{"formula": "β-Ga2O3", "sg": "C2/m", "case": "Sn on Ga's site, octahedral Ga site, charge +1, no free-carrier scattering, 1e20 defects/cm³, 300 K, relaxation-time approximation", "xc": "r2SCAN + T-matrix and Boltzmann transport", "remark": "this method missed its lab check on dopants that give free carriers; the defect's scattering is probably a little low", "phonon frequency (below which 50% of the heat is carried) [THz]": 2.2, "phonon mean free path (below which 50% of the heat is carried) [nm]": 81}
{"formula": "aluminum nitride (AlN)", "case": "N-site B, q = -2, defect density 1×10²⁰ cm⁻³, RTA at 300 K, without phonon-carrier scattering", "xc": "HSE06 (partly with r2SCAN force constants) + T-matrix and Boltzmann transport", "remark": "the same calculation in r2SCAN missed its lab check on dopants that give free carriers; the defect's scattering is probably a little low; the change in the bonds probably reaches beyond the atoms calculated", "phonon frequency (below which 50% of the heat is carried) [THz]": 3.7, "phonon mean free path (below which 50% of the heat is carried) [nm]": 380}